[SG4] Hg3Zn3Se4Te2 (space group Cm), +0.8% biaxial strain in the (100) plane: strain energy per atom = 0.673 meV per atom, mean in-plane stress (negative in compression) = 0.508 GPa
[rigid-ion Morse (force field)] ZnAl2O4 spinel (space group Fd-3m), +3.6% biaxial strain in the (111) plane: strain energy per atom = 30.96 meV per atom, mean in-plane stress (negative in compression) = 14.09 GPa
[MACE-MPA-0 (machine-learned potential)] BaLiBi (space group P6_3/mmc), shear strain of +3.6% between the [0001] and [1-100] directions: strain energy per atom = 2.911 meV per atom, tangential stress = 0.775 GPa
[DFT-r2SCAN] Cu2HgSiSeTe3 (space group Cm), (100) in-plane biaxial strain of +1%: strain energy per atom = 1.784 meV per atom, mean in-plane stress (negative in compression) = 1.126 GPa
[MS2] rock-salt NbC (space group Fm-3m), shear strain of +2.25% between the [110] and [001] directions: strain energy per atom = 3.003 meV per atom, tangential stress = 3.911 GPa
[PET-OMAD-S (machine-learned potential)] Pb4SnSe3Te2 (space group I4mm), (001) in-plane biaxial strain of +2%: strain energy per atom = 8.583 meV per atom, mean in-plane stress (negative in compression) = 2.164 GPa
[DFT-r2SCAN] Sc4C3 (space group I-43d), (001) in-plane biaxial strain of +1.5%: strain energy per atom = 4.049 meV per atom, mean in-plane stress (negative in compression) = 3.119 GPa
[PET-OMat-S (machine-learned potential)] GdCdAsO (space group P4/nmm), (001) in-plane biaxial strain of -1.6%: strain energy per atom = 4.574 meV per atom, mean in-plane stress (negative in compression) = -2.469 GPa
[MACE-MPA-0 (machine-learned potential)] CsScH2P2O8 (space group P2_1/c), +3% axial strain in the [100] direction: strain energy per atom = 3.087 meV per atom, uniaxial stress σ (positive in tension) = 2.488 GPa
[MACE-MPA-0 (machine-learned potential)] Cu2CdSnTe4 (space group I-42m), +3% uniaxial strain along [100]: strain energy per atom = 2.345 meV per atom, uniaxial stress σ (positive in tension) = 0.832 GPa
[DFT-PBEsol] Y3ScO6 (space group R-3), (10-10) in-plane biaxial strain of +1.5%: strain energy per atom = 4.843 meV per atom, mean in-plane stress (negative in compression) = 3.851 GPa
[PET-OMat-S (machine-learned potential)] GdMnSi (space group P4/nmm), (100) in-plane biaxial strain of +1%: strain energy per atom = 1.333 meV per atom, mean in-plane stress (negative in compression) = 1.105 GPa
[DFT (LDA)] wurtzite CdO (space group P63mc), -2% uniaxial strain along [11-20]: strain energy per atom = 0.845 meV per atom, uniaxial stress σ (positive in tension) = -0.880 GPa
[EAM (force field)] FeNi9Cu2 (space group P4/mmm), -2.4% axial strain in the [001] direction: strain energy per atom = 2.197 meV per atom, uniaxial stress σ (positive in tension) = -2.505 GPa
[SevenNet-l3i5 (machine-learned potential)] rhombohedral BiFeO3, (11-20) in-plane biaxial strain of -1%: strain energy per atom = 1.202 meV per atom, mean in-plane stress (negative in compression) = -1.490 GPa
[PET-OMAD-S (machine-learned potential)] Ba2Ag2Zn4GaPb (space group C2), -1.6% axial strain in the [010] direction: strain energy per atom = 0.730 meV per atom, uniaxial stress σ (positive in tension) = -0.651 GPa
[SevenNet-0+D3(BJ) (machine-learned potential)] Sr2CaSe3 (space group Cmcm), shear strain of +1.12% between the [001] and [010] directions: strain energy per atom = 0.265 meV per atom, tangential stress = 0.263 GPa
[DFT-r2SCAN] IrSn4 (space group Ccce), -3.6% biaxial strain in the (010) plane, other dimensions held: strain energy per atom = 42.66 meV per atom, mean in-plane stress (negative in compression) = -8.936 GPa
[DFT (LDA)] MgHg3S4 (space group R3m), +4.5% biaxial strain in the (11-20) plane: strain energy per atom = 23.95 meV per atom, mean in-plane stress (negative in compression) = 3.683 GPa
[SevenNet-0 (machine-learned potential)] Ba2UMnS6 (space group Fm-3m), +1% uniaxial strain along [110]: strain energy per atom = 0.441 meV per atom, uniaxial stress σ (positive in tension) = 0.565 GPa
[SevenNet-l3i5 (machine-learned potential)] MgLa3Ce3Sn (space group P-4m2), (110) in-plane biaxial strain of +2%: strain energy per atom = 3.846 meV per atom, mean in-plane stress (negative in compression) = 0.994 GPa
[PET-MAD-S 1.6 (machine-learned potential)] Sn3Sb2Se6 (space group P-31m), +0.75% shear strain between [11-20] and [0001]: strain energy per atom = 0.158 meV per atom, tangential stress = 0.213 GPa
[PET-OMAD-S (machine-learned potential)] Ti2RuSi2 (space group P4/mbm), uniaxial ε_[100] = -2.4%, ε_⊥ = 0: strain energy per atom = 6.999 meV per atom, uniaxial stress σ (positive in tension) = -6.608 GPa
[DFT-r2SCAN] BaGe7P12 (space group R-3), (0001) in-plane biaxial strain of -2%: strain energy per atom = 7.662 meV per atom, mean in-plane stress (negative in compression) = -2.832 GPa
[DFT-r2SCAN] Rb2PdH6 (space group Fm-3m), (001) in-plane biaxial strain of +0.5%: strain energy per atom = 0.072 meV per atom, mean in-plane stress (negative in compression) = 0.132 GPa
[rev-vdW-DF2] Pt5S8Se2 (space group P-3m1), uniaxial ε_[1-100] = +3%, ε_⊥ = 0: strain energy per atom = 9.481 meV per atom, uniaxial stress σ (positive in tension) = 5.667 GPa
[MACE-MPA-0+D3(BJ) (machine-learned potential)] WSnO4 (space group Pnna), +2.4% shear strain between [010] and [001]: strain energy per atom = 1.025 meV per atom, tangential stress = 0.964 GPa
[PBEsol+D3(BJ)] Pb3Be3S2Se4 (space group Cm), -1.5% axial strain in the [010] direction: strain energy per atom = 1.160 meV per atom, uniaxial stress σ (positive in tension) = -1.067 GPa
[PET-OMat-S (machine-learned potential)] WFeB2 (space group Pnma), +1% axial strain in the [001] direction: strain energy per atom = 1.187 meV per atom, uniaxial stress σ (positive in tension) = 2.549 GPa
[SevenNet-l3i5+D3(BJ) (machine-learned potential)] SnTeS4 (space group P-1), +1% (100) biaxial strain, out-of-plane dimension fixed: strain energy per atom = 1.140 meV per atom, mean in-plane stress (negative in compression) = 0.751 GPa
[PET-MAD-S 1.6 (machine-learned potential)] CsRb2Ag3As2 (space group R-3m), (0001) in-plane biaxial strain of -3%: strain energy per atom = 6.645 meV per atom, mean in-plane stress (negative in compression) = -1.213 GPa
[DFT-PBEsol] SrRhNiBiSb (space group P4/nmm), shear strain of +2.25% between the [100] and [001] directions (remark: doubtful): strain energy per atom = 0.969 meV per atom